Simulation summary

Y2GeCl2 (R-3m), sheet, 1 layer by HSE12s => valence band maximum below the vacuum level 4.46 eV
dreyerite (BiO<sub>4</sub>V), (100)-oriented surface, 7.3 Å thick film by HISS+SOC => valence band maximum below the vacuum level 8.70 eV